Calculated properties

At the DFT-r2SCAN level, a neutral missing S atom in LiSr3CdAsS3 (space group #160) shows a change of the net moment by a vacancy of 0.00 μB.
At the DFT-r2SCAN level, a neutral Ir vacancy in skutterudite Sn3Ir2S3 (space group R-3) shows a change of the net moment by a vacancy of 1 μB.
According to DFT-r2SCAN, a neutral missing N atom in Mo6Ru3PtN2 (space group #155) has a change of the net moment by a vacancy of 0.00 μB.
According to DFT-r2SCAN, a neutral missing Gd atom in La4Gd12Al16O47 (space group #6) has a change of the net moment by a vacancy of -6 μB.